r²SCAN gives La4BiAs2Te (Cmmm) a volume of 33 Å³ per atom. optPBE-vdW gives monoclinic Co₂PdCu₂ (C2/m) (remark: doubtful: it includes the strain energy of another functional's geometry) a formation energy per atom of 0.1 eV/atom. rev-vdW-DF2 gives cubic RuPtP (F4̄3m) an electronic density of states near the Fermi level (within about 0.2 eV) of 0.348 states/eV per atom and a ⟨v_F⟩ of 8.345 10⁵ m/s. HSE06+D3 gives monoclinic In₂GaTeSe₂ (Cm) a calculated minimum direct band gap of 1.221 eV.